compound; symmetry; system; functional; remark; result
α-quartz SiO2; P3221; vacancy of O next to interstitial H, net spin 1 μB at charge 0 and 0 μB at charge -1, in a metastable form at charge 0; DFT-r2SCAN; "one charge is never the lowest (negative U); one vibration describes it poorly; the carrier moves to other atoms on the way, and a lower barrier may exist; such barriers missed their lab check, and real ones can be far lower"; Marcus hole-capture barrier, q = -1 0.43 eV
amorphous In-Ga oxide (In:Ga = 3:1); -; "O atom (bonded to 2 In and 1 Ga; to 3 In and 1 Ga without the defect; 3.00 Å from the defect) at interstitial H (charge -1; as a hydroxyl; nearest metals Ga at 2.3 Å, Ga at 2.4 Å, In at 2.8 Å, In at 3.0 Å and In at 3.1 Å)"; HSE06 on r²SCAN geometries; "such values missed their lab check; a learned potential made the glass; it may ionize in a larger cell; metals trap two of the electrons, and in HSE06 such forms are almost never as stable as charge +1"; C_Q(¹⁷O) 3.35 MHz
the reactant complex of the gas-phase abstraction AlF3 + GeH3 → AlF2 + GeH3F; -; doublet; ωB97M-V//ωB97X-D3(BJ); not checked against measurements; enthalpy minus the summed enthalpies of the isolated reactants, all at 298 K -28.7 kJ mol⁻¹
Ru(0001)-p(2×2)-O (θ = 1/4, hcp sites); -; "C atom (bonded to 3 H and N; C-N 1.46 Å) of intact adsorbed Hf(NEtMe)4, at a coverage of 0.57/nm²"; r²SCAN ΔSCF on r²SCAN+rVV10 geometries; "its lab check passed, but had no case like this; the hole is probably overscreened in this small cell; a charge-transfer final state, so the main line may lie higher"; C 1s core-level binding energy relative to E_F (calibrated against one experimental peak) 286.31 eV
reaction Rh(EtCp)(chd)* → Rh(cyclo[C(CHCH3)CHCHCHCH])(chd)* + H* on Rh(100); -; chd: 1,3-cyclohexadiene; harmonic transition-state theory on RPBE//rev-vdW-DF2; the reactant is unbound in this method, so this means little; "base-10 logarithm of the forward reaction rate constant in s⁻¹ at 200 °C 9.8; base-10 logarithm of the forward reaction rate constant in s⁻¹ at 300 °C 10.3; base-10 logarithm of the forward reaction rate constant in s⁻¹ at 400 °C 10.7"
bare (001) surface of β-Mo₂N; -; etch step Cl2(g) → 2 Cl (each on 2 Mo) (Cl2 breaking its Cl-Cl bond), lateral cell area of 1.44 nm²; r²SCAN+rVV10; "r2SCAN+rVV10's magnetism here may be an artefact; the surface is metastable, as it has a lower form"; ΔZPE of reaction (separated reactants → product) 0.03 eV
monoclinic HfO₂; #14; nearest-neighbor C_O–Y_Hf pair, charge 0, spin 1/2, on the O site with 3 Hf at a mean 2.08 Å, about C1 symmetry, nucleus: O with 3 Hf at 2.06 to 2.09 Å, 2.76 Å from the atom with the most spin; DD-PBE0 on HSE06 geometries; -; "Fermi contact hyperfine coupling a_iso of ¹⁷O -12.7 MHz; ¹⁷O dipolar hyperfine coupling T (A∥ = a_iso + 2T) -4.60 MHz; ¹⁷O quadrupole coupling constant -0.92 MHz; net spin within the atom's Voronoi cell 0.030 electrons"
polar orthorhombic (Pca21) Hf₀.₅Zr₀.₅O₂ with Zn on 3.12% of the cation sites and W on 3.12% of the cation sites; -; σ = 0, Hf₁₅Zr₁₅ZnWO₆₄ SQS (one configuration), homogeneous P reversal through P4_2/nmc; DFT (LDA); "not checked against measurements; the tetragonal structure is no minimum here, so the path may pass by others"; "energy barrier to polarisation reversal, ΔE_b 50.0 meV per formula unit; energy difference between the reversed and initial states at fixed dopant positions 0.2 meV per formula unit; switched charge density along c divided by two (P_s) 56.1 μC/cm2"
a-InGaZnO (In:Ga:Zn = 1:1:4); -; "O atom (bonded to 1 In and 2 Zn; to 1 In and 3 Zn without the defect; 1.87 Å from the defect) at an O vacancy (charge +2; the missing O was bonded to 1 In and 3 Zn; nearest metals Zn at 1.8 Å, Zn at 2.0 Å, Zn at 2.2 Å, In at 2.4 Å and Ga at 3.5 Å)"; HSE06 on r²SCAN geometries; "such values missed their lab check; a learned potential made the glass"; C_Q(¹⁷O) 5.78 MHz
ZnInGaO₄; #160; point defect N_O, ordered structure, O site coordinated by 3 Ga and 1 Zn, neutral charge state, 1 unpaired electron, defect concentration 1×10²⁰ cm⁻³; PBEsol (partly with r²SCAN force constants) + T-matrix and Boltzmann transport; "the same calculation in r2SCAN missed its lab check; leaves out scattering by the defect's spin or reorientation; the real, disordered material conducts heat much less well"; mode-averaged phonon scattering rate at 1.5 THz due solely to defect-induced mass disorder 0.00043 ns⁻¹
stibnite Sb₂S₃; -; point defect Ptᵢ; DFT-HSE06; "a lower state may be missing; spin-orbit coupling matters here, and is left out; less sure for a partly filled d or f shell; this method missed its lab check"; "(+4/+2) thermodynamic transition level above the valence band edge 0.68 eV; (+4/+2) thermodynamic transition level below the conduction band edge 1.16 eV; (+2/0) thermodynamic transition level above the valence band edge 0.70 eV; (+2/0) thermodynamic transition level below the conduction band edge 1.14 eV; (0/-2) thermodynamic transition level above the valence band edge 1.16 eV; (0/-2) thermodynamic transition level below the conduction band edge 0.68 eV"
zinc-blende InP; -; point defect Pt_In, in the q = -1 charge state; HSE06 (partly with r²SCAN force constants) + T-matrix; "not checked against measurements; the defect's scattering is probably a little low; a charged defect's resonance can depend on the cell's size; rough, as its electronic state depends on the k-points; the force constants are rough"; f_res,min from the phonon scattering phase shifts, sharp or broad resonance 1.3 THz
the reaction CCCH2CH2CH(O)CO* → CCCH2CH2CHO* + CO* on Ir(100); -; -; rev-vdW-DF2; this method missed its lab check; activation energy (E_a) relative to the adsorbed reactant state 0.58 eV
bare α-Al₂O₃(0001) slab; -; "band of the Al-O stretch of O bonded to two Al and Hf (mixed with the Al-O stretch of O bonded to three Al and Hf; one mode per cell) at the reacting site before the step HfCl3* → HfCl2* + Cl* (earlier: HfCl4 dissociates at its bond to Cl), lateral cell size 1.4 nm²"; DFT-PBEsol; other bonds also changed, which the equation doesn't show; mean bond length ⟨r⟩ of the stretching bonds 1.787 Å
dissociation of adsorbed SiIN(CH₃)₂ into adsorbed SiN(CH₃)₂ and I on the Si/Ti-terminated Ti₅Si₃(0001) surface; -; -; harmonic transition-state theory on optB88-vdW//rev-vdW-DF2; "the same calculation in rev-vdW-DF2 missed its lab check on barriers; the program warned about an electronic state"; "base-10 logarithm of the forward reaction rate constant in s⁻¹ at 200 °C 2.8; base-10 logarithm of the forward reaction rate constant in s⁻¹ at 300 °C 4.6; base-10 logarithm of the forward reaction rate constant in s⁻¹ at 400 °C 5.8; log10 k_b (s⁻¹ per site, unit coverages) at 300 °C -3.7"
amorphous Ga-Zn oxide (Ga:Zn = 2:1); -; "O atom (bonded to 2 Ga and 1 Zn; 2.73 Å from the defect) at an O vacancy (charge +2; the missing O was bonded to 2 Ga and 1 Zn; nearest metals Ga at 2.3 Å, Ga at 2.5 Å, Ga at 2.6 Å, Zn at 3.1 Å and Ga at 3.4 Å)"; DFT-r2SCAN; "such values missed their lab check; a learned potential made the glass"; "C_Q(¹⁷O) 5.99 MHz; electric-field-gradient (EFG) asymmetry η 0.55"
Ru₂Si; #62; freestanding 0.93-nm-diameter nanowire oriented along the [010] direction, 21 atoms/cell, cell formula Ru₁₄Si₇; PBEsol on rescaled r²SCAN geometries; not checked against measurements; "per-atom excess energy E_exc vs. bulk (0 K) 1.033 eV atom⁻¹; excess energy per unit nominal surface area at 0 K 2.98 J m⁻²"
wurtzite GaN; P63mc; Tc at the Ga position, charge +2, spin 1, about C3v symmetry, nucleus: Ga with 4 N at 1.94 to 1.95 Å, 5.24 Å from the atom with the most spin; DFT-HSE06; the isotropic part lacks core polarization; "smallest-magnitude principal value of the ⁶⁹Ga hyperfine tensor -0.80 MHz; intermediate-magnitude principal value of the ⁶⁹Ga hyperfine tensor -1.23 MHz; largest-magnitude principal value of the ⁶⁹Ga hyperfine tensor -1.23 MHz"
gaseous Se(OH); -; name: hydroxoselenium; G0W0@ωB97X-D3(BJ)//ωB97X-D3(BJ); not checked against measurements; "electron binding energy of occupied level 1, numbered downward from the highest with degenerate levels taken together 9.2 eV; electron binding energy of occupied level 2, numbered downward from the highest with degenerate levels taken together 9.6 eV; electron binding energy of occupied level 3, numbered downward from the highest with degenerate levels taken together 10.0 eV; electron binding energy of occupied level 4, numbered downward from the highest with degenerate levels taken together 13.0 eV; electron binding energy of occupied level 5, numbered downward from the highest with degenerate levels taken together 14.1 eV; electron binding energy of occupied level 6, numbered downward from the highest with degenerate levels taken together 14.3 eV"
β-Si₃N₄(0001) slab terminated by 6.0 NH₂ and 6.0 NH per square nanometer of surface; -; "O atom (in C6H14O3V; bonded to V) of the adsorbed product of the step N-H* + VO(OiPr)3 → N-VO(OiPr)2* + iPrOH, at a coverage of 0.67/nm²"; r²SCAN ΔSCF on r²SCAN+rVV10 geometries; "not checked against measurements; the product may have lower forms; less sure, as electrons probably drifted into a level that the hole pulls down"; "core-level O 1s binding-energy shift (relative to O bonded to V in gaseous VO(OiPr)3) -1.65 eV; final-state (screening) part of the O 1s shift (relative to O bonded to V in gaseous VO(OiPr)3) -1.11 eV"
post-reaction complex of the ligand exchange TaH₃(CH₃O)₂ + AlH₃ → TaH₄(CH₃O) + AlH₂(CH₃O) in the gas phase; -; singlet state; ωB97X-D3(BJ); -; "r(Al–O) for the bond made in the reaction 1.85 Å; Mayer bond order of the Al–O bond formed in the reaction 0.61"
diamond (C); -; nearest-neighbor S_C–Hᵢ pair, net spin moment: 0 μB for charge +1, 1 μB for charge 0; DD-r²SCAN; -; "generalized coordinate change ΔQ, charge states +1/0 1.00 amu^½ Å; largest shift in atomic position between the relaxed +1 and 0 charge states 0.12 Å"
the aqueous cleavage of the Si-H bond of Si(CH3)3-H (a cluster model of hydrogen-rich SiC or SiCO) by HF2⁻; -; 3 further explicit waters, etchant at 1 mol/L, direct path with no adduct; PBE0-D3(BJ)/SMD//B3LYP-D4; this method missed its lab check; "overall free-energy barrier ΔG‡ (25 °C, largest climb from the reactants or any earlier minimum) 100.3 kJ mol⁻¹; log10 of the Eyring rate constant per bond (s⁻¹) at 25 °C and 1 M etchant -4.8"
gaseous InH(OH)2; -; name: hydridodihydroxoindium; binary-encounter-Bethe (BEB) theory on G0W0 levels//ωB97X-D3(BJ); this method missed its lab check; peak value of the total electron ionisation cross-section Q_ion 8.83 Å²
aqueous OH⁻ etching of the Si–Si bond in Si(OH)₃-SiH₂PH₂, a cluster model of P-doped Si; -; plus 3 explicit H2O, etchant conc. 1 M, proceeding associatively; LC-ωPBE-D3(BJ)/SMD//B3LYP-D4; this method missed its lab check; "free energy of the pre-reaction complex with respect to the isolated reactants at 25 °C -11.7 kJ mol⁻¹; Gibbs energy of activation for TS1 measured from the separated reactants (Si-O formation and H transfer, 25 °C) 43.7 kJ mol⁻¹; free-energy difference at 25 °C (first intermediate, an adduct, minus separated reactants) 18.8 kJ mol⁻¹; relative Gibbs energy ΔG of INT2 (bond cleaved, incoming group bound to the central atom, 25 °C, separated reactants as zero) -5.4 kJ mol⁻¹; free energy of the third activated complex (H transfer) relative to the sum of the individual reactant free energies at 25 °C 2.5 kJ mol⁻¹; Gibbs energy ΔG of the post-reactive complex relative to the reactants at infinite separation (25 °C) -104.8 kJ mol⁻¹"
the gas-phase oxidative addition Rh(EtCp) + H2O → RhH(EtCp)(OH); -; -; transition-state theory with Eckart tunneling on PBE0-D3(BJ)//ωB97X-D3(BJ); "the same calculation in ωB97M-V missed its lab check on rates; needs a change of spin, so may be far slower; another path, which needs no crossing of spins, may set the rate; may be far slower at low pressure"; "log10 of the high-pressure-limit rate constant (cm³ molecule⁻¹ s⁻¹) for the singlet pathway at 100 °C -17.4; log10 of the high-pressure-limit rate constant (cm³ molecule⁻¹ s⁻¹) for the singlet pathway at 200 °C -16.8; log10 of the high-pressure-limit rate constant (cm³ molecule⁻¹ s⁻¹) for the singlet pathway at 300 °C -16.3; log10 of the high-pressure-limit rate constant (cm³ molecule⁻¹ s⁻¹) for the singlet pathway at 400 °C -15.9"
zinc-blende BN; -; point defect Tiᵢ, charge q = 0, n_def = 1×10²⁰ cm⁻³; HSE06 (partly with r²SCAN force constants) + T-matrix and Boltzmann transport; "the same calculation in r2SCAN missed its lab check; from a small supercell, whose images affect the defect strongly"; "decrease in the lattice contribution to the thermal conductivity at room temperature 68 %; increase in inverse thermal conductivity at room temperature 2.3 m K/kW"
otherwise clean GaAs(001)-c(4×4)β; -; "reaction C(CH3)3* → H* + CH2C(CH3)2(g) (β-hydride elimination; the group's β H atom goes to a surface As atom that is two bonds from its site) at the two atoms of one dimer (As-C(CH3)3 and bare As), dimer in the middle position of its block, in-plane cell area 1.28 nm²"; HSE06-D3(BJ)//r²SCAN+rVV10; "not checked against measurements; a higher saddle may lie on the way; the saddle covers only part of the step"; activation energy barrier (E_a) 1.44 eV
a-InGaZnO (In:Ga:Zn = 2:1:3); -; Zn atom (bonded to 4 O at 1.95 to 2.21 Å), defect-free quenched configuration #6; LAK on r²SCAN geometries; "such values missed their lab check; a learned potential made the glass"; zinc-67 quadrupolar coupling C_Q 29.7 MHz
ordered Hf₀.₅Zr₀.₅O₂; #7; nearest-neighbor F_O–Ti_Hf pair, polar orthorhombic phase, Hf and Zr in alternate (001) planes, charge +2, spin 1/2, on the O site with 1 Hf and 2 Zr at a mean 2.11 Å, about C1 symmetry, nucleus: Zr with 7 O at 2.02 to 2.36 Å, 2.36 Å from the atom with the most spin; r²SCAN on HSE06 geometries; "hardly checked against measurements for such a metal; the isotropic part lacks core polarization; in a test radical the isotropic part was over 25% off the all-electron value"; b(⁹¹Zr) (axial hf coupling, A∥ = a + 2b) -0.63 MHz
gaseous Me2NNH2; -; name: 1,1-dimethylhydrazine; G0W0@ωB97X-D3(BJ)//ωB97X-D3(BJ); -; "electron binding energy of occupied level 1, numbered downward from the highest with degenerate levels taken together 9.0 eV; electron binding energy of occupied level 2, numbered downward from the highest with degenerate levels taken together 10.1 eV; electron binding energy of occupied level 3, numbered downward from the highest with degenerate levels taken together 13.3 eV; electron binding energy of occupied level 4, numbered downward from the highest with degenerate levels taken together 13.7 eV; electron binding energy of occupied level 5, numbered downward from the highest with degenerate levels taken together 14.2 eV; electron binding energy of occupied level 6, numbered downward from the highest with degenerate levels taken together 15.1 eV"
a-InGaO (In:Ga = 1:2); -; "O atom (bonded to 3 Ga; 2.86 Å from the defect) at an O vacancy holding one H (charge +1; as H on metal; the missing O was bonded to 2 In and 1 Ga; nearest metals Ga at 1.7 Å, In at 2.1 Å, In at 2.3 Å, Ga at 3.4 Å and Ga at 3.5 Å)"; DFT-r2SCAN; "such values missed their lab check; a learned potential made the glass"; "C_Q(¹⁷O) 6.05 MHz; electric-field-gradient (EFG) asymmetry η 0.22"